First-principles data

Task: estimate the r²SCAN result for AgYSeS (P21).
Answer: frequency of the highest phonon mode 312 cm⁻¹, highest LO phonon frequency at Γ 312 cm⁻¹, arithmetic mean of the phonon frequencies 142 cm⁻¹, Θ_D from the first moment of the phonon DOS 272 K, largest phonon DOS gap 0 cm⁻¹ and zero-point energy correction 26.4 meV atom⁻¹

Q: What does r²SCAN give for cotunnite-type CaH2?
A: The frequency of the highest phonon mode is 1204 cm⁻¹, the highest LO phonon frequency at Γ is 1204 cm⁻¹, the arithmetic mean of the phonon frequencies is 648 cm⁻¹, the Θ_D from the first moment of the phonon DOS is 1242 K, the largest phonon DOS gap is 319 cm⁻¹ and the zero-point energy correction is 120.4 meV atom⁻¹.

Task: estimate the r2SCAN+rVV10 result for CmHCl2 (R3m).
Answer: frequency of the highest phonon mode 1299 cm⁻¹, highest LO phonon frequency at Γ 1299 cm⁻¹, arithmetic mean of the phonon frequencies 388 cm⁻¹, Θ_D from the first moment of the phonon DOS 744 K, largest phonon DOS gap 558 cm⁻¹ and zero-point energy correction 72.1 meV atom⁻¹

Q: What does r2SCAN+rVV10 give for AuSiF6 (P-1)?
A: The frequency of the highest phonon mode is 912 cm⁻¹, the highest LO phonon frequency at Γ is 912 cm⁻¹, the arithmetic mean of the phonon frequencies is 352 cm⁻¹, the Θ_D from the first moment of the phonon DOS is 675 K, the largest phonon DOS gap is 82 cm⁻¹ and the zero-point energy correction is 65.4 meV atom⁻¹.

Q: What does r²SCAN give for NaH2PO4·2H2O (P212121)?
A: The frequency of the highest phonon mode is 3722 cm⁻¹, the highest LO phonon frequency at Γ is 3722 cm⁻¹, the arithmetic mean of the phonon frequencies is 962 cm⁻¹, the Θ_D from the first moment of the phonon DOS is 1846 K, the largest phonon DOS gap is 932 cm⁻¹ and the zero-point energy correction is 178.9 meV atom⁻¹.

Q: What does r2SCAN+rVV10 give for SnBi6Se10 (R-3m)?
A: The frequency of the highest phonon mode is 182 cm⁻¹, the arithmetic mean of the phonon frequencies is 101 cm⁻¹, the Θ_D from the first moment of the phonon DOS is 195 K, the largest phonon DOS gap is 0 cm⁻¹, the zero-point energy correction is 18.9 meV atom⁻¹ and the constant-volume specific heat capacity at 298 K is 0.192 J/(g K).

Q: What does r2SCAN+rVV10 give for YNaCs2Cl6 (Fm-3m)?
A: The frequency of the highest phonon mode is 314 cm⁻¹, the highest LO phonon frequency at Γ is 314 cm⁻¹, the arithmetic mean of the phonon frequencies is 126 cm⁻¹, the Θ_D from the first moment of the phonon DOS is 242 K, the largest phonon DOS gap is 33 cm⁻¹ and the zero-point energy correction is 23.5 meV atom⁻¹.

Task: estimate the r²SCAN result for RbCa(CO3)F (P-62m).
Answer: frequency of the highest phonon mode 1535 cm⁻¹, highest LO phonon frequency at Γ 1535 cm⁻¹, arithmetic mean of the phonon frequencies 424 cm⁻¹, Θ_D from the first moment of the phonon DOS 813 K, largest phonon DOS gap 298 cm⁻¹ and zero-point energy correction 78.8 meV atom⁻¹

Task: estimate the r²SCAN result for double perovskite OsScCa2O6.
Answer: frequency of the highest phonon mode 789 cm⁻¹, arithmetic mean of the phonon frequencies 345 cm⁻¹, Θ_D from the first moment of the phonon DOS 662 K, largest phonon DOS gap 89 cm⁻¹, zero-point energy correction 64.2 meV atom⁻¹ and constant-volume specific heat capacity at 298 K 0.473 J/(g K)

Task: estimate the r²SCAN result for ordered Sn0.25Ge0.25Si0.5 (I-42d).
Answer: frequency of the highest phonon mode 394 cm⁻¹, arithmetic mean of the phonon frequencies 239 cm⁻¹, Θ_D from the first moment of the phonon DOS 459 K, largest phonon DOS gap 101 cm⁻¹, zero-point energy correction 44.5 meV atom⁻¹ and constant-volume specific heat capacity at 298 K 0.353 J/(g K)

Q: What does r²SCAN give for ZnMoO4 (P21/c)?
A: The frequency of the highest phonon mode is 971 cm⁻¹, the highest LO phonon frequency at Γ is 971 cm⁻¹, the arithmetic mean of the phonon frequencies is 370 cm⁻¹, the Θ_D from the first moment of the phonon DOS is 710 K, the largest phonon DOS gap is 242 cm⁻¹ and the zero-point energy correction is 68.9 meV atom⁻¹.

Q: What does r2SCAN+U give for betaII-MnLi2SiO4?
A: The frequency of the highest phonon mode is 990 cm⁻¹, the highest LO phonon frequency at Γ is 990 cm⁻¹, the arithmetic mean of the phonon frequencies is 448 cm⁻¹, the Θ_D from the first moment of the phonon DOS is 859 K, the largest phonon DOS gap is 177 cm⁻¹ and the zero-point energy correction is 83.2 meV atom⁻¹.

Task: estimate the r2SCAN+U result for NiZnF6 (R-3).
Answer: frequency of the highest phonon mode 691 cm⁻¹, highest LO phonon frequency at Γ 685 cm⁻¹, arithmetic mean of the phonon frequencies 325 cm⁻¹, Θ_D from the first moment of the phonon DOS 623 K, largest phonon DOS gap 123 cm⁻¹ and zero-point energy correction 60.4 meV atom⁻¹

Q: What does r²SCAN give for TaCaSbO6 (P-31c)?
A: The frequency of the highest phonon mode is 746 cm⁻¹, the arithmetic mean of the phonon frequencies is 374 cm⁻¹, the Θ_D from the first moment of the phonon DOS is 717 K, the largest phonon DOS gap is 69 cm⁻¹, the zero-point energy correction is 69.5 meV atom⁻¹ and the constant-volume specific heat capacity at 298 K is 0.381 J/(g K).

Task: estimate the r2SCAN+rVV10 result for MgIn4SnSe8 (R3m).
Answer: frequency of the highest phonon mode 269 cm⁻¹, arithmetic mean of the phonon frequencies 127 cm⁻¹, Θ_D from the first moment of the phonon DOS 244 K, largest phonon DOS gap 29 cm⁻¹, zero-point energy correction 23.7 meV atom⁻¹ and constant-volume specific heat capacity at 298 K 0.272 J/(g K)

Q: What does r²SCAN give for Mn2FeC6N6 (P-31m)?
A: The frequency of the highest phonon mode is 2144 cm⁻¹, the arithmetic mean of the phonon frequencies is 567 cm⁻¹, the Θ_D from the first moment of the phonon DOS is 1087 K, the largest phonon DOS gap is 1381 cm⁻¹, the zero-point energy correction is 105.4 meV atom⁻¹ and the constant-volume specific heat capacity at 298 K is 0.793 J/(g K).

Task: estimate the r2SCAN+U result for TiNiCa2O6 (R-3).
Answer: frequency of the highest phonon mode 799 cm⁻¹, arithmetic mean of the phonon frequencies 357 cm⁻¹, Θ_D from the first moment of the phonon DOS 685 K, largest phonon DOS gap 77 cm⁻¹, zero-point energy correction 66.4 meV atom⁻¹ and constant-volume specific heat capacity at 298 K 0.678 J/(g K)

Q: What does r2SCAN+U give for CoMnAsO6 (C2/c)?
A: The frequency of the highest phonon mode is 738 cm⁻¹, the arithmetic mean of the phonon frequencies is 429 cm⁻¹, the Θ_D from the first moment of the phonon DOS is 824 K, the largest phonon DOS gap is 0 cm⁻¹, the zero-point energy correction is 79.9 meV atom⁻¹ and the constant-volume specific heat capacity at 298 K is 0.549 J/(g K).

Task: estimate the r²SCAN result for VCo4NiS8 (R3m) (remark: may be too low, without LO-TO splitting).
Answer: frequency of the highest phonon mode 524 cm⁻¹

Task: estimate the r²SCAN result for La2PtO4 (Cmce).
Answer: frequency of the highest phonon mode 607 cm⁻¹, arithmetic mean of the phonon frequencies 277 cm⁻¹, Θ_D from the first moment of the phonon DOS 531 K, largest phonon DOS gap 0 cm⁻¹, zero-point energy correction 51.5 meV atom⁻¹ and constant-volume specific heat capacity at 298 K 0.273 J/(g K)

Q: What does r2SCAN+U give for MnGe2O6 (P42/mnm)?
A: The frequency of the highest phonon mode is 831 cm⁻¹, the arithmetic mean of the phonon frequencies is 450 cm⁻¹, the Θ_D from the first moment of the phonon DOS is 863 K, the largest phonon DOS gap is 58 cm⁻¹, the zero-point energy correction is 83.7 meV atom⁻¹ and the constant-volume specific heat capacity at 298 K is 0.514 J/(g K).

Q: What does r²SCAN give for CaNi2Si (P63/mmc)?
A: The frequency of the highest phonon mode is 406 cm⁻¹, the arithmetic mean of the phonon frequencies is 206 cm⁻¹, the Θ_D from the first moment of the phonon DOS is 395 K, the largest phonon DOS gap is 73 cm⁻¹, the zero-point energy correction is 38.3 meV atom⁻¹ and the constant-volume specific heat capacity at 298 K is 0.489 J/(g K).

Q: What does r2SCAN+U give for K3CrO4 (Fmm2)?
A: The frequency of the highest phonon mode is 860 cm⁻¹, the highest LO phonon frequency at Γ is 860 cm⁻¹, the arithmetic mean of the phonon frequencies is 289 cm⁻¹, the Θ_D from the first moment of the phonon DOS is 555 K, the largest phonon DOS gap is 296 cm⁻¹ and the zero-point energy correction is 53.8 meV atom⁻¹.

Q: What does r2SCAN+rVV10 give for K2Se2 (P-62m)?
A: The frequency of the highest phonon mode is 272 cm⁻¹, the arithmetic mean of the phonon frequencies is 112 cm⁻¹, the Θ_D from the first moment of the phonon DOS is 215 K, the largest phonon DOS gap is 80 cm⁻¹, the zero-point energy correction is 20.8 meV atom⁻¹ and the constant-volume specific heat capacity at 298 K is 0.410 J/(g K).